compound & space group & functional & calculated bandgap [eV] \\
\hline
InAlGaP2As & C2 & r²SCANh & 2.15 \\